monoclinic ordered Zr$_{0.25}$Hf$_{0.75}$Si in Pc was studied in MACE-MPA-0 (machine-learned potential), where its shear modulus (Hill average) equals 104.4 GPa, its Young's modulus (Hill average) equals 256.7 GPa, its highest zone-centre vibration of the computed cell equals 369.1 cm⁻¹, its energy relative to the Cmc21 order with 40% unlike pairs equals -0.283 meV/atom, its Poisson's ratio (Hill average) equals 0.229 and its longitudinal speed of sound in a polycrystal equals 5.765 km/s.
Within DFT (PBE), Hg3Sb in Pmmm (at 2 GPa) is found to have a density of states within about 0.2 eV of the Fermi level of 0.424 states/eV per atom and a mean Fermi velocity of 9.207 10⁵ m/s.
Within DFT (r2SCAN), monoclinic Cd$_6$S$_2$Se$_3$Te in P2 is found to have an electron effective mass of 0.09 m_e.
orthorhombic C$_4$Hf$_2$MoNb in Cmm2 (fixed NbW$_2$MoC$_4$ cell) was studied in rSCAN, where its density of states within about 0.2 eV of the Fermi level equals 0.574 states/eV per atom.